With HSE06 hybrid DFT, we obtain for a Zn atom occupying an As lattice site (site 2 of 2) in a sheet of As2S2Se (site fraction 1/8) an electron affinity (EA) of 5.4 eV.

With HSE06 hybrid DFT, we obtain for BaAgF5 (space group P-1, no. 2) a V/N of 17 A^3/atom.

Calculations on the (11-20) facet of PbCd2STe2 (space group P3m1, no. 156) (4.7 Å thick film) with TASK yield a VBM depth below vacuum of 5.6 eV.

Calculations on NbRhPtCu (space group I-4m2, no. 119) with DFT (PBEsol) yield a formation energy of -0.5 eV per atom.

With HSE06 hybrid DFT, we obtain for the (10-11) facet of Ni3Si4 (space group R-3m, no. 166) (9.3 Å thick film) (remark: doubtful: it includes the strain energy of another functional's geometry) a surface formation energy of 1.5 J m⁻².

Calculations on CrAlF6 (space group P-31c, no. 163) with GAM yield a maximum spin magnetic moment on a single atom of 2.926 μ_B.

With HSE06 hybrid DFT, we obtain for a neutral Te vacancy (site 1 of 3) in Pb7Se2Te5 (space group P-1) (28-atom cell) a calculated largest energy gap near the Fermi level of 0.371 eV and a calculated energy of the lowest unoccupied state relative to the highest occupied state of 0.371 eV.

Calculations on InGa3AsBiSb2 (space group Fmm2, no. 42) with DFT (PBEsol) yield a calculated band gap of 0.0 eV.